Simulation summary

Ca2O6SiSn [C2/m] / DFT (PBEsol) / hole mass (harmonic mean over directions) 2.013 m_e / shear modulus (Hill average) 95.47 GPa / Young's modulus (Hill average) 240.3 GPa / highest zone-centre vibration of the computed cell 739.8 cm⁻¹ / Poisson's ratio (Hill average) 0.258 / longitudinal speed of sound in a polycrystal 7.654 km/s
IrLaOSb [P4/nmm], Sb_Ir (q = 0) defect, 32-atom cell, from the pure elements / r2SCAN meta-GGA / formation energy 2.3 eV
Ge2Hf3 [P4/mbm], Ir_Ge defect, 1 in 12 / r2SCAN+SOC (remark: doubtful: it includes the strain energy of another functional's geometry) / substitution energy 0.4 eV
Pt4SrY4 [C2/m] / DFT (PBEsol) / formation energy -1.0 eV/atom
F2MnO [P2_1/c], (010)-oriented surface, 9.8 Å film / HSE06 hybrid DFT / magnetic moment 1.0 μB/atom
HfMn2Nb [P4/mmm], (110)-oriented surface, 8.7 Å film / DFT-LDA / calculated band gap 0.0 eV
C4SiTaTi6 [P-6m2], Sc_Ta defect, 1 in 4 / r2SCAN meta-GGA / substitution energy -0.1 eV
A15 AuTa3, Pt_Au defect, 1 in 8 / HSE06 hybrid DFT / substitution energy -1.9 eV